Computed values

lone ruthenium adatom on suspended monolayer 1H-MoSe₂ with one Mo vacancy and its entire first Se coordination shell of six atoms also vacant, adatom at its adsorption site, supercell with 74 sheet atoms
functional: HSE06+rVV10 on r²SCAN+rVV10 geometries
highest occupied level relative to vacuum on the atom side: -5.56 eV
E_LUMO vs. vacuum level on the side with the atom: -5.11 eV

In(SiH₃)⁻ + SiH₃ channel of dissociative attachment to In(SiH₃)₂ in the gas phase
functional: r²SCAN-D4//ωB97X-D3(BJ)
remark: not checked against measurements
thermochemical onset at 0 K: 0.41 eV

the gas-phase reaction SbCl3(NH2Me) → SbCl3 + MeNH2
functional: a collision-limit estimate on CCSD(T)//PBE0-D3(BJ)
remark: not checked against measurements
log10 of an upper bound on the high-pressure rate constant in s⁻¹ at 200 °C: 12.0
log10 of an upper bound on the high-pressure rate constant in s⁻¹ at 300 °C: 13.0

isolated bismuth adatom on an unsupported 2H-WSe₂ monolayer
functional: rev-vdW-DF2
remark: not checked against measurements
binding energy of the free neutral atom to the sheet (positive if bound): 0.34 eV

CH₃-terminated α-cristobalite SiO₂(101) (4.9 Si-CH₃/nm²), surface Si atom (bonded to 3 O, and to O of the adsorbate; 2.3 Å below the adsorbate-free surface's top heavy atom) beside reacted O3 (turned into CH3O3 (with CH3 from the slab, on Si)), surface coverage 0.61 nm⁻²
functional: r²SCAN ΔSCF on r²SCAN+rVV10 geometries
remark: its lab check passed, but had no case like this; other products may be lower
Si 2p3/2 XPS peak position on a binding-energy scale zeroed at the adsorbate-free surface's vacuum level and calibrated with one measured line: 107.68 eV
Si 2p3/2 relative binding energy (substrate line set to zero): 0.22 eV
initial-state component of the Si 2p3/2 binding energy shift with respect to the substrate line: 0.21 eV
core-hole screening contribution to the Si 2p3/2 BE shift relative to the substrate signal: 0.01 eV

W(110) with a terrace F coverage of 0.9 nm⁻², etch step *WF3 + *F → WF4(g) (the W is an adatom, and takes F from the terrace), A = 1.13 nm² per surface cell
functional: r²SCAN+rVV10
remark: not checked against measurements; a structure isn't fully relaxed
Ea,overall (largest rise from any state to a later one, incl. desorption): 5.16 eV

nitrogen-doped 3C-SiC (F-43m) with [N_C] = 4.5×10²⁰ cm⁻³ (0.926% of that sublattice), periodic charge-neutral doping, pristine r2SCAN lattice constants, SOC not included
functional: LAK on r²SCAN geometries
remark: the same calculation in HSE06 missed its lab check
calculated dopant-induced band-gap change ΔEg between host-derived band edges: -0.020 eV

MoC (P-6m2), vacancy-assisted cobalt migration, substitutional on the Mo site, paired with V_Mo
functional: RPBE on r²SCAN geometries
remark: the same calculation in r2SCAN missed its lab check
extrinsic diffusion activation energy (fixed vacancy concentration): 2.49 eV

gaseous Mo(CO)(PH3)⁻, doublet, rearranged, anion of: carbonyl(phosphine)molybdenum
functional: ωB97X-D3(BJ)
E_ZPE: 0.833 eV
lowest normal-mode frequency (harmonic): 93 cm^-1
highest harmonic vibrational frequency: 2418 cm^-1

gaseous NiOCl, name: chlorooxonickel
functional: PBE0-D3(BJ)//ωB97X-D3(BJ)
remark: not checked against measurements; lacks the spin-orbit correction
adiabatic IP (cation undergoes rearrangement): 10.60 eV

polar dissociation of an isolated IrBr(CO)₃ molecule to IrBr(CO)₂⁻ and CO⁺ by electron impact
functional: B2GP-PLYP-D3(BJ)//ωB97X-D3(BJ)
remark: not checked against measurements
thermochemical onset at 0 K: 13.37 eV

tetragonal SrTiO₃, copper-on-titanium substitution, q = -2, S = 1/2, approximately C1 symmetry
functional: hybrid DFT (HSE06)
remark: some of the distortion may be the host's own
combined contribution of all copper atoms to the net spin magnetisation: 0.79 electrons
combined contribution of all oxygen atoms to the net spin magnetisation: 0.18 electrons
combined contribution of all strontium atoms to the net spin magnetisation: 0.00 electrons
combined contribution of all titanium atoms to the net spin magnetisation: 0.03 electrons

amorphous InGaZnO4 (cooled at 3 K/ps), O atom (bonded to 2 Ga and 1 Zn at 1.86 to 2.04 Å), defect-free, quenched sample 5
functional: DFT (r2SCAN)
remark: such values missed their lab check; a learned potential made the glass
¹⁷O quadrupole coupling constant (C_Q): -4.55 MHz
EFG asymmetry parameter η: 0.54

CH₂CCHCCH₂ on Al/Ni-terminated NiAl(110)
functional: r²SCAN+rVV10//rev-vdW-DF2
remark: the same calculation in rev-vdW-DF2 missed its lab check
ΔEf [CH₄(g)/H₂(g) reference]: 6.28 eV

freestanding (001)-oriented HfO₂ thin film 2 cation layers thick, cut from the ferroelectric orthorhombic Pca2_1 phase, polar axis along c, bare slab, optimized in-plane lattice constants, areas and face labels from the as-cut cell and its polarization
functional: r²SCAN+rVV10
remark: not checked against measurements; the film left that phase as it relaxed, and what it became depends on the search
eff. coordination no., cation layer 1 from the positive-polarization side: 4.9
eff. coordination no., cation layer 2 from the positive-polarization side: 4.9

CuAu-type In₀.₅Ga₀.₅As, indium–arsenic divacancy (V_{In}–V_{As}), In and Ga in alternate (001) planes (the real alloy is mostly random), charge 0, atom: Ga with 3 As at 2.40 to 2.42 Å, 3.1 Å from the defect
functional: HSE06 ΔSCF on r²SCAN geometries
remark: such values missed their lab check, which had only other elements; one k-point can split like atoms by about 0.3 eV
Ga 2p XPS chemical shift relative to the defect-free host: 0.56 eV